At the PET-OMat-S (machine-learned potential) level, Zr4Pd2Bi3Sb3 in Fmm2 shows a bulk modulus B of 91 GPa.
At the MACE-MPA-0 (machine-learned potential) level, Sr2Sn3O8 in #12 shows a bulk modulus B of 100 GPa.
According to DFT-PBEsol, Pd2Au2Ag3 in #12 has a bulk modulus B of 157 GPa.
At the DFT-PBEsol level, β-Lu2Si2O7 shows a bulk modulus B of 154 GPa.